{"compound": "freestanding monolayer 2H-MoS₂ with OH at the S site", "method": "HSE", "remark": "such values missed their lab check", "(+/0) CTL above the VBM [eV]": 1.52, "donor ionization energy (+/0) [eV]": 0.70, "ε(+1/0) vs. vacuum [eV]": -4.86, "acceptor ionization energy (0/−) [eV]": 2.39, "(0/−) CTL below the CBM [eV]": -0.16, "ε(0/-1) vs. vacuum [eV]": -3.99}
{"compound": "gas-phase ion-pair formation e⁻ + ScH(vinyl)2 → Sc(vinyl)2⁺ + H⁻ + e⁻", "method": "r2SCAN-D4//ωB97X-D3(BJ)", "remark": "not checked against measurements", "thermochemical threshold at 0 K [eV]": 7.88}
{"compound": "combined attack of HF(aq) and H₃O⁺(aq) that cleaves the Si–N bond in silicon nitride modeled as the cluster Si(NH₂)F₂-NHSiH₃", "system": "associative reaction path, 1 M etchant as a preformed complex, 3 added explicit waters", "method": "ωB97M-V/C-PCM//B3LYP-D4", "remark": "this method missed its lab check", "Gibbs free energy of the reactant complex relative to the separated reactants at 25 °C [kJ mol⁻¹]": 14.8, "G(TS1) − G(separated reactants) for Si–O bond formation with H transfer at 25 °C [kJ mol⁻¹]": 20.8, "relative Gibbs energy of intermediate 1 (adduct, 25 °C, separated reactants = 0) [kJ mol⁻¹]": -15.7, "free energy of the second transition state (3 hydrogen transfers) with respect to the isolated reactants at 25 °C [kJ mol⁻¹]": -14.5, "ΔG of the second intermediate vs. separated reactants (adduct, 25 °C) [kJ mol⁻¹]": -17.7, "relative Gibbs energy of the third transition state (hydrogen transfer, 25 °C, separated reactants = 0) [kJ mol⁻¹]": -14.7}
{"compound": "amorphous In-Ga-Zn-O (In:Ga:Zn = 3:1:1)", "system": "Ga atom (bonded to 4 O; 3.09 Å from the defect) at an O vacancy (charge +2; the missing O was bonded to 2 In and 2 Zn; nearest metals Zn at 2.2 Å, Zn at 2.7 Å, In at 2.9 Å, Ga at 3.1 Å and Ga at 3.1 Å)", "method": "LAK on r2SCAN geometries", "remark": "such values missed their lab check; a learned potential made the glass", "⁷¹Ga quadrupole coupling C_Q (eQV_zz/h) [MHz]": 7.4}